1. Cu(111) with 4.6 Br/nm² on the terrace, etch step *CuBr + *Br → CuBr2(g) (the Cu is an adatom, and takes Br from the terrace), 0.88 nm² slab cell: rev-vdW-DF2//r²SCAN+rVV10 (remark: not checked against measurements; its electronic state is in doubt; the open-shell product is less sure; the saddle may be that of another motion) overall barrier including desorption (largest rise from any state to a later one) 2.89 eV